First-principles data

## NbMoSe3Te in Pmn2_1, sheet, 3-layer stack
r²SCAN+rVV10 results
calculated energy band gap: 0.00 eV

## Nb2Pt2SeS3Te4, sheet
WC results
calculated energy band gap: 0.00 eV

## SrYAu2Zn2 in P-3m1, (11-20) surface, 6.8 Å film
HSE06 results
calculated energy band gap: 0.00 eV

## LaAgCu in C2/m, (110) surface, 7.7 Å film
HSE06 results
calculated energy band gap: 0.00 eV

## intermetallic Co5Pd in P-3m1, (10-10) face, 4.4 Å slab
PBEsol results
calculated energy band gap: 0.00 eV

## YMn3Al3GaO12 in R-3
HSE06 results
remark: not the ground state
calculated energy band gap: 4.45 eV

## Hf3PtS4Te4 in P2/m, sheet, 2-layer stack
HSE06+D3(BJ) results
calculated energy band gap: 0.00 eV

## strontium hafnium titanium oxide Sr4Hf3TiO11 in Pm
PBEsol+DMFT results
calculated energy band gap: 0.00 eV